Relaxed structures from a DFT study of the aqueous equilibrium [VO(C6H7O7)(OH)(H2O)]⁺ ⇌ [VO(C6H6O7)(OH)(H2O)] + H⁺; ligand, in any protonation state: citrate

They can include metastable forms and fragments. Learned potentials proposed many of the starting structures.

A dissolved species (6 C, 9 H, 10 O and 1 V atoms, singlet), relaxed in B3LYP-D4 in a continuum of water:
26
pbc="F F F"
V 0.364 1.644 1.501
O 0.918 0.183 0.575
C 0.323 -0.213 -0.63
C 0.862 0.727 -1.727
C 0.79 2.217 -1.394
O 0.556 2.597 -0.164
O 0.97 3.043 -2.286
C 0.665 -1.678 -0.891
C 0.133 -2.594 0.191
O -0.528 -2.223 1.147
O 0.411 -3.89 0.064
C -1.192 0.009 -0.512
O -1.632 0.79 0.317
O -1.926 -0.637 -1.39
H 1.926 0.487 -1.881
H 0.347 0.566 -2.684
H 1.761 -1.788 -0.934
H 0.273 -2.013 -1.864
O -0.907 2.751 2.123
O -0.352 0.153 2.812
O 1.642 2.056 2.327
H -1.801 2.651 1.753
H -1.198 0.344 3.25
H -2.871 -0.405 -1.29
H 0.932 -4.085 -0.736
H -0.465 -0.692 2.321

A dissolved species (6 C, 9 H, 10 O and 1 V atoms, singlet), relaxed in B3LYP-D4 in a continuum of water:
26
pbc="F F F"
V 0.728 -2.242 -0.424
O -0.345 -0.759 0.647
C -0.484 0.521 0.004
C 0.703 1.43 0.355
C 2.058 0.835 0.07
O 2.261 -0.328 -0.257
O 3.04 1.704 0.225
C -1.789 1.184 0.433
C -3.027 0.392 0.077
O -3.039 -0.572 -0.661
O -4.174 0.821 0.613
C -0.459 0.181 -1.501
O -0.004 -1.001 -1.765
O -0.794 1.004 -2.342
H 0.671 1.669 1.432
H 0.615 2.387 -0.179
H -1.873 2.173 -0.046
H -1.769 1.363 1.519
O 1.975 -2.832 -1.564
O -0.349 -3.384 -0.491
O 1.47 -2.576 1.186
H -0.137 -0.678 1.594
H 3.902 1.272 0.061
H -4.049 1.594 1.192
H 2.749 -2.247 -1.649
H 2.119 -1.91 1.473

A dissolved species (6 C, 9 H, 10 O and 1 V atoms, singlet), relaxed in B3LYP-D4 in a continuum of water:
26
pbc="F F F"
V -1.514 -1.459 -0.08
O 0.2 -1.033 0.309
C 0.589 0.32 0.368
C 1.146 0.784 -0.99
C 0.212 0.559 -2.152
O -0.854 -0.035 -2.073
O 0.59 1.031 -3.333
C 1.668 0.508 1.435
C 1.229 0.118 2.828
O 0.072 -0.003 3.177
O 2.204 -0.067 3.724
C -0.706 1.115 0.697
O -1.774 0.384 0.558
O -0.7 2.299 0.996
H 1.412 1.852 -0.949
H 2.078 0.234 -1.203
H 2.562 -0.068 1.152
H 1.973 1.567 1.473
O -1.335 -2.658 -1.404
O -3.384 -0.979 -0.843
O -1.97 -2.373 1.12
H 1.444 1.498 -3.295
H 3.09 0.044 3.334
H -1.065 -2.274 -2.258
H -3.588 -1.336 -1.725
H -3.581 -0.027 -0.867

A dissolved species (6 C, 9 H, 10 O and 1 V atoms, singlet), relaxed in B3LYP-D4 in a continuum of water:
26
pbc="F F F"
V 0.477 1.61 1.382
O 0.983 0.134 0.445
C 0.339 -0.269 -0.733
C 0.803 0.681 -1.86
C 0.719 2.169 -1.536
O 0.557 2.549 -0.294
O 0.823 2.994 -2.44
C 0.714 -1.719 -1.041
C 0.387 -2.729 0.035
O 0.854 -3.851 0.053
O -0.488 -2.301 0.953
C -1.171 -0.067 -0.537
O -1.575 0.693 0.329
O -1.942 -0.703 -1.389
H 1.863 0.462 -2.064
H 0.245 0.499 -2.789
H 1.796 -1.774 -1.226
H 0.216 -2.056 -1.964
O -0.769 2.711 2.059
O -0.135 0.157 2.787
O 1.798 2.046 2.123
H -1.682 2.597 1.742
H -0.941 0.37 3.287
H -2.882 -0.48 -1.239
H -0.696 -3.024 1.576
H -0.295 -0.698 2.342

A dissolved species with 12 outer waters (6 C, 33 H, 22 O and 1 V atoms, singlet), relaxed in B3LYP-D4 in a continuum of water:
62
pbc="F F F"
V -1.095 -1.309 1.016
O 0.665 -0.867 1.302
C 1.101 0.457 1.103
C 1.641 0.64 -0.324
C 0.573 0.399 -1.363
O -0.439 -0.247 -1.113
O 0.745 0.879 -2.576
C 2.191 0.79 2.134
C 1.698 0.471 3.532
O 0.797 1.129 4.048
O 2.226 -0.541 4.179
C -0.162 1.34 1.271
O -1.244 0.654 1.4
O -0.122 2.571 1.204
H 2.084 1.635 -0.438
H 2.443 -0.096 -0.496
H 3.098 0.225 1.886
H 2.419 1.864 2.084
O -0.947 -2.73 -0.054
O -2.908 -0.912 0.304
O -1.482 -1.991 2.391
H 1.509 1.555 -2.666
H 2.916 -1.087 3.657
H -1.031 -2.614 -1.036
H -3.347 -1.687 -0.168
H -3.027 -0.112 -0.326
O -3.993 -2.813 -1.155
H -4.014 -3.685 -0.73
H -3.24 -2.854 -1.793
O 2.55 -2.84 0.805
H 2.004 -3.658 0.83
H 1.884 -2.123 0.899
O -1.42 -0.445 4.907
H -0.649 0.125 4.712
H -1.511 -0.989 4.104
O -0.654 4.134 -2.533
H 0.114 4.196 -1.919
H -0.482 3.333 -3.051
O 1.389 4.107 -0.643
H 0.972 3.582 0.076
H 1.685 4.934 -0.233
O -1.897 0.065 -3.636
H -1.002 0.439 -3.529
H -2.161 0.265 -4.547
O -2.336 3.345 -0.471
H -1.667 3.133 0.211
H -1.799 3.662 -1.236
O 0.607 -4.854 0.819
H 0.67 -5.521 0.119
H -0.028 -4.184 0.476
O -1.716 -2.547 -2.678
H -1.757 -1.653 -3.095
H -1.432 -3.157 -3.375
O -3.349 0.985 -1.371
H -2.967 1.847 -1.058
H -2.856 0.748 -2.187
O 3.937 -2.041 2.963
H 3.465 -2.445 2.183
H 4.165 -2.782 3.546
O 2.54 2.725 -2.762
H 2.247 3.314 -2.027
H 2.396 3.236 -3.574

A dissolved species with 12 outer waters (6 C, 33 H, 22 O and 1 V atoms, singlet), relaxed in B3LYP-D4 in a continuum of water:
62
pbc="F F F"
V -0.306 -0.835 0.186
O 1.29 0.051 0.354
C 1.346 1.458 0.351
C 1.85 1.96 -1.004
C 1.003 1.495 -2.17
O 0.011 0.787 -2.035
O 1.379 1.888 -3.369
C 2.276 1.952 1.482
C 1.853 1.375 2.819
O 0.968 1.892 3.495
O 2.436 0.271 3.243
C -0.106 1.937 0.592
O -0.938 0.957 0.71
O -0.418 3.124 0.642
H 1.888 3.06 -1.014
H 2.88 1.605 -1.159
H 3.306 1.661 1.237
H 2.216 3.046 1.539
O 0.142 -2.016 -1.031
O -2.159 -0.827 -0.516
O -0.423 -1.694 1.523
H 2.2 2.493 -3.37
H 3.02 -0.176 2.552
H 0.019 -1.909 -2.034
H -2.583 -1.722 -0.681
H -2.855 -0.228 -0.06
O -3.585 0.498 3.303
H -2.656 0.26 3.55
H -4.143 -0.136 3.777
O -3.2 3.277 0.189
H -3.297 3.587 -0.725
H -2.23 3.277 0.354
O -1.707 -4.364 -2.91
H -2.392 -3.979 -2.321
H -1.037 -4.682 -2.263
O 3.463 3.422 -3.507
H 3.924 3.563 -2.642
H 3.201 4.307 -3.805
O -0.314 -2.112 -3.577
H -0.911 -1.415 -3.889
H -0.88 -2.922 -3.469
O 3.598 -1.099 1.331
H 2.855 -0.85 0.739
H 4.394 -0.746 0.904
O -1.834 -4.203 1.25
H -1.381 -3.389 1.545
H -2.198 -4.61 2.052
O 4.766 3.691 -1.109
H 4.152 3.722 -0.359
H 5.317 4.484 -1.01
O -3.968 0.637 0.591
H -3.728 1.577 0.403
H -3.853 0.547 1.57
O -1.004 -0.193 3.946
H -0.748 -0.745 3.183
H -0.382 0.561 3.915
O -3.241 -3.208 -0.858
H -2.871 -3.662 -0.06
H -4.205 -3.221 -0.754
O 0.094 -4.795 -0.768
H 0.25 -3.827 -0.827
H -0.546 -4.86 -0.032

A dissolved species with 12 outer waters (6 C, 33 H, 22 O and 1 V atoms, singlet), relaxed in B3LYP-D4 in a continuum of water:
62
pbc="F F F"
V 0.041 -2.791 -0.385
O -1.241 -1.383 0.47
C -1.435 -0.175 -0.27
C -0.353 0.86 0.096
C 1.049 0.363 -0.102
O 1.338 -0.819 -0.254
O 1.971 1.304 -0.089
C -2.807 0.434 -0.002
C -3.987 -0.376 -0.494
O -3.89 -1.503 -0.955
O -5.168 0.209 -0.397
C -1.266 -0.594 -1.739
O -0.715 -1.74 -1.906
O -1.578 0.16 -2.666
H -0.46 1.131 1.16
H -0.495 1.782 -0.481
H -2.852 1.429 -0.463
H -2.926 0.596 1.081
O 1.375 -3.293 -1.447
O -0.924 -4.041 -0.439
O 0.717 -3.014 1.284
H -1.14 -1.205 1.482
H 2.89 0.887 -0.269
H -5.126 1.176 -0.08
H 1.974 -2.583 -1.81
H 1.188 -2.256 1.689
O 4.161 -1.689 1.429
H 3.353 -1.466 1.945
H 3.987 -2.573 1.069
O 1.219 2.942 -2.518
H 1.5 2.726 -1.613
H 1.272 2.074 -2.99
O 4.18 0.07 -0.589
H 4.261 -0.582 0.163
H 5.025 0.541 -0.651
O 2.293 1.736 2.782
H 1.597 2.253 3.216
H 2.177 1.909 1.83
O -1.586 2.964 -2.536
H -1.708 1.99 -2.537
H -0.606 3.068 -2.501
O -2.887 4.026 -0.394
H -2.27 3.987 0.352
H -2.389 3.628 -1.157
O 1.176 0.504 -3.802
H 0.261 0.242 -3.598
H 1.747 -0.178 -3.381
O -0.973 -0.993 2.976
H -1.122 -1.917 3.286
H 0.002 -0.885 3.04
O -1.061 -3.746 3.245
H -0.378 -3.638 2.541
H -0.599 -4.169 3.985
O -5.171 2.711 0.31
H -5.251 2.821 1.27
H -4.331 3.181 0.06
O 2.925 -1.372 -2.627
H 3.567 -1.718 -3.265
H 3.454 -0.87 -1.963
O 1.869 -0.945 2.911
H 2.109 -1.228 3.807
H 2.018 0.038 2.894

A dissolved species with 12 outer waters (6 C, 33 H, 22 O and 1 V atoms, singlet), relaxed in B3LYP-D4 in a continuum of water:
62
pbc="F F F"
V 0.397 -1.268 -2.227
O -0.472 0.052 -0.904
C -0.582 1.413 -1.328
C 0.677 2.196 -0.928
C 1.965 1.554 -1.376
O 2.026 0.5 -2.005
O 3.043 2.215 -1.02
C -1.817 2.054 -0.693
C -3.104 1.336 -1.043
O -3.263 0.772 -2.118
O -4.078 1.355 -0.157
C -0.679 1.336 -2.865
O -0.391 0.172 -3.347
O -0.948 2.324 -3.54
H 0.717 2.292 0.168
H 0.636 3.22 -1.33
H -1.912 3.093 -1.047
H -1.68 2.095 0.395
O 1.427 -1.734 -3.625
O -0.762 -2.35 -2.296
O 1.356 -1.885 -0.858
H -0.312 -0.05 0.115
H 3.885 1.632 -1.134
H -3.854 1.831 0.719
H 2.185 -1.142 -3.78
H 2.136 -1.398 -0.454
O 2.379 0.723 2.333
H 2.512 1.674 2.119
H 1.442 0.516 2.121
O -2.425 0.121 2.94
H -2.979 -0.506 2.395
H -2.457 -0.208 3.851
O 5.027 0.585 -1.072
H 4.597 -0.077 -0.471
H 5.804 0.911 -0.591
O 3.184 -3.313 1.958
H 3.428 -3.242 2.893
H 2.204 -3.332 1.952
O -0.1 -0.251 1.589
H -0.919 -0.074 2.119
H 0.067 -1.224 1.675
O -3.65 2.404 2.159
H -3.159 1.653 2.582
H -3.038 3.156 2.172
O -2.106 -3.27 0.178
H -2.557 -4.107 -0.015
H -1.716 -2.992 -0.673
O -3.855 -1.408 1.261
H -3.251 -2.044 0.809
H -4.093 -0.749 0.589
O 3.439 -0.953 0.497
H 3.517 -1.789 1.014
H 3.095 -0.291 1.156
O 2.994 3.346 1.612
H 3.03 3.146 0.656
H 2.283 3.999 1.703
O 0.415 -2.939 1.42
H -0.481 -3.281 1.219
H 0.752 -2.668 0.529
O -3.642 -1.939 -2.774
H -2.707 -2.197 -2.699
H -3.633 -0.994 -2.523
